{"formula": "fayalite (ferrous orthosilicate)", "case": "element: Fe", "xc": "harmonic phonons (r2SCAN+U, with PBEsol+U's Born charges)", "root-mean-square displacement of Fe along one axis at 0 K by r2SCAN+U [Å]": 0.0427, "root-mean-square displacement of Fe along one axis at 298 K by r2SCAN+U [Å]": 0.078}